LaYZr2O7 (Imma) by PW91 (remark: doubtful) → m_h* (harmonic average over directions) 0.879 m0
Bi4Sb2Te9 (C2/m, monoclinic) by r2SCAN+D3(BJ) → m_h* (harmonic average over directions) 0.183 m0
WMoS4 (Pmmn, orthorhombic) by r2SCAN+rVV10 → m_h* (harmonic average over directions) 0.695 m0
MgHf2O5 (Cmcm, orthorhombic) by PBEsol (remark: doubtful) → m_h* (harmonic average over directions) 1.005 m0
Ge2N2O (Cmc2_1, orthorhombic) by r²SCAN → m_h* (harmonic average over directions) 1.395 m0
Si2GeN4 (P1) by LDA → m_h* (harmonic average over directions) 1.458 m0, mixing enthalpy with respect to P31c Ge3N4 and P31c Si3N4 3.519 meV per atom
Al8Te4Se3S, two-dimensional crystal by PBEsol → m_h* (harmonic average over directions) 0.216 m0
SnGeSi2O8 (P-1, triclinic) by PBEsol → m_h* (harmonic average over directions) 1.337 m0, arithmetic mean of the Voigt and Reuss shear moduli 147.1 GPa, E_Hill 367.7 GPa, largest normal-mode wavenumber at the simulation cell's Brillouin-zone center 842.9 cm^-1, mixing enthalpy with respect to P21/c GeSiO4 and P21/c SnSiO4 18.46 meV per atom, VRH Poisson's ratio 0.250